According to r2SCAN, Au2Al2Sn (I4/mmm, no. 139) has an interband imaginary permittivity ε″ at 0.5 eV of 38, an interband imaginary permittivity ε″ at 0.75 eV of 28, an interband imaginary permittivity ε″ at 1 eV of 30, an interband imaginary permittivity ε″ at 1.25 eV of 28, an interband imaginary permittivity ε″ at 1.5 eV of 32 and an interband imaginary permittivity ε″ at 2 eV of 23.

At the r2SCAN level, ScZrAl (I4mm, no. 107) shows an interband imaginary permittivity ε″ at 0.5 eV of 49, an interband imaginary permittivity ε″ at 0.75 eV of 45, an interband imaginary permittivity ε″ at 1 eV of 39, an interband imaginary permittivity ε″ at 1.25 eV of 31, an interband imaginary permittivity ε″ at 1.5 eV of 28 and an interband imaginary permittivity ε″ at 2 eV of 19.

According to r2SCAN, YCu4Au8 (I4/mmm, no. 139) has an interband imaginary permittivity ε″ at 0.5 eV of 114, an interband imaginary permittivity ε″ at 0.75 eV of 87, an interband imaginary permittivity ε″ at 1 eV of 58, an interband imaginary permittivity ε″ at 1.25 eV of 31, an interband imaginary permittivity ε″ at 1.5 eV of 18 and an interband imaginary permittivity ε″ at 2 eV of 9.3.

According to r2SCAN, SrNiSi (P2_1/c, no. 14) has an interband imaginary permittivity ε″ at 3 eV of 7.7 and an interband imaginary permittivity ε″ at 5 eV of 6.0.

At the r2SCAN level, Mg2ZrZn4 (Immm, no. 71) shows an interband imaginary permittivity ε″ at 3 eV of 16 and an interband imaginary permittivity ε″ at 5 eV of 5.6.

At the r2SCAN level, ScRh4Al3 (P4/mmm) shows an interband imaginary permittivity ε″ at 3 eV of 11 and an interband imaginary permittivity ε″ at 5 eV of 9.4.

At the r2SCAN level, La3Cu4Al4 (I-43m, no. 217) shows an interband imaginary permittivity ε″ at 3 eV of 11 and an interband imaginary permittivity ε″ at 5 eV of 7.4.

At the r2SCAN level, BaAg9Zn3 (C2/m) shows an interband imaginary permittivity ε″ at 3 eV of 3.7 and an interband imaginary permittivity ε″ at 5 eV of 4.7.

At the r2SCAN level, Y3Pd3Al8 (Immm, no. 71) shows an interband imaginary permittivity ε″ at 3 eV of 17 and an interband imaginary permittivity ε″ at 5 eV of 7.3.

According to r2SCAN, LaTa4N6 (Cmcm, no. 63) has an interband imaginary permittivity ε″ at 3 eV of 7.8 and an interband imaginary permittivity ε″ at 5 eV of 7.0.

According to r2SCAN, Ca2Au2In3Ga (Cm, no. 8) has an interband imaginary permittivity ε″ at 0.5 eV of 37, an interband imaginary permittivity ε″ at 0.75 eV of 38, an interband imaginary permittivity ε″ at 1 eV of 31, an interband imaginary permittivity ε″ at 1.25 eV of 28, an interband imaginary permittivity ε″ at 1.5 eV of 26 and an interband imaginary permittivity ε″ at 2 eV of 21.

At the r2SCAN level, Ag7Zn5 (C2/m) shows an interband imaginary permittivity ε″ at 0.5 eV of 130, an interband imaginary permittivity ε″ at 0.75 eV of 59, an interband imaginary permittivity ε″ at 1 eV of 31, an interband imaginary permittivity ε″ at 1.25 eV of 16, an interband imaginary permittivity ε″ at 1.5 eV of 9.9 and an interband imaginary permittivity ε″ at 2 eV of 8.5.

At the r2SCAN level, Ca4Rh7P6 (Im-3m, no. 229) shows an interband imaginary permittivity ε″ at 3 eV of 13 and an interband imaginary permittivity ε″ at 5 eV of 6.6.

According to r2SCAN, Hf5ZnSb3 (P63/mcm) has an interband imaginary permittivity ε″ at 0.5 eV of 58, an interband imaginary permittivity ε″ at 0.75 eV of 46, an interband imaginary permittivity ε″ at 1 eV of 38, an interband imaginary permittivity ε″ at 1.25 eV of 33, an interband imaginary permittivity ε″ at 1.5 eV of 29 and an interband imaginary permittivity ε″ at 2 eV of 23.

At the r2SCAN level, Ta2Ru6C (Fm-3m, no. 225) shows an interband imaginary permittivity ε″ at 3 eV of 37 and an interband imaginary permittivity ε″ at 5 eV of 15.

At the r2SCAN level, Ag3In2Ga (Cmcm, no. 63) shows an interband imaginary permittivity ε″ at 3 eV of 7.4 and an interband imaginary permittivity ε″ at 5 eV of 3.0.

According to r2SCAN, LaY2Ni3In3 (Amm2, no. 38) has an interband imaginary permittivity ε″ at 3 eV of 16 and an interband imaginary permittivity ε″ at 5 eV of 6.4.

According to r2SCAN, La2Rh3IrSn4 (P-4m2, no. 115) has an interband imaginary permittivity ε″ at 3 eV of 8.8 and an interband imaginary permittivity ε″ at 5 eV of 7.6.

At the r2SCAN level, Ca3YAl8 (P3m1, no. 156) shows an interband imaginary permittivity ε″ at 3 eV of 16 and an interband imaginary permittivity ε″ at 5 eV of 5.7.

At the r2SCAN level, Mg3Pd7Si4 (C2/m, no. 12) shows an interband imaginary permittivity ε″ at 3 eV of 11 and an interband imaginary permittivity ε″ at 5 eV of 6.4.

At the r2SCAN level, SrCaGa2Sn2 (P6_3/mmc, no. 194) shows an interband imaginary permittivity ε″ at 0.5 eV of 3.6, an interband imaginary permittivity ε″ at 0.75 eV of 5.1, an interband imaginary permittivity ε″ at 1 eV of 24, an interband imaginary permittivity ε″ at 1.25 eV of 20, an interband imaginary permittivity ε″ at 1.5 eV of 21 and an interband imaginary permittivity ε″ at 2 eV of 20.

At the r2SCAN+rVV10 level, BaAg2BiAs (P4/nmm, no. 129) shows an interband imaginary permittivity ε″ at 3 eV of 15 and an interband imaginary permittivity ε″ at 5 eV of 6.3.

According to r2SCAN, VMoCo6 (P4/mmm, no. 123) has an interband imaginary permittivity ε″ at 3 eV of 32 and an interband imaginary permittivity ε″ at 5 eV of 6.3.

At the r2SCAN level, Y3Pd4Sn4 (Immm, no. 71) shows an interband imaginary permittivity ε″ at 0.5 eV of 46, an interband imaginary permittivity ε″ at 0.75 eV of 25, an interband imaginary permittivity ε″ at 1 eV of 20, an interband imaginary permittivity ε″ at 1.25 eV of 20, an interband imaginary permittivity ε″ at 1.5 eV of 15 and an interband imaginary permittivity ε″ at 2 eV of 17.